First-principles data

With rev-vdW-DF2, we obtain for a CoCl adsorbate on Si-terminated CoSi2(111) bearing 10.8 H atoms nm⁻² (slab area 1.12 × 10⁻¹⁴ cm² per cell) a minimum adsorbate–surface Co–Si distance of 2.27 Å, a minimum Co(ads)-Co(surf) bond distance of 2.55 Å, a minimum adsorbate–surface Cl–Si distance of 2.24 Å and a r(Co–Cl) within the adsorbate of 2.39 Å.
Calculations on Co(CO)3(NO) adsorbed on Co/Si-terminated CoSi(100) precovered with 4.3 I per nm² (1.17 nm² cell) with rev-vdW-DF2 (remark: the surface itself rearranges; an adsorbed state may be short-lived) yield a minimum adsorbate–surface Co–Si distance of 2.38 Å, a minimum Co(ads)-Co(surf) bond distance of 2.54 Å, a minimum adsorbate–surface C–Co distance of 1.80 Å, a minimum adsorbate–surface N–Si distance of 1.82 Å, a minimum adsorbate–surface N–Co distance of 1.85 Å and a minimum adsorbate–surface O–Si distance of 1.74 Å.